First-principles data

Task: estimate the TM result for FeGa2Te4 [P-42m] (-1.2% uniaxial strain along [001]) (remark: not the ground state).
Answer: total magnetic moment per atom 0.57 μ_B/atom